We ran counterpoise-corrected MP2/CBS with CCSD(T) correction for pairs and strains on (HF)2(HBr)2(H2O) and found that its binding per molecule is 21.9 kJ/mol.

We ran PySCF (PBE-D3) on the system (HF)3(HBr)(CH3SH) and found that its binding per molecule is 32.0 kJ/mol, its share of the interaction beyond pairs is 36.8 % and its hold on the loosest molecule is 39.3 kJ/mol.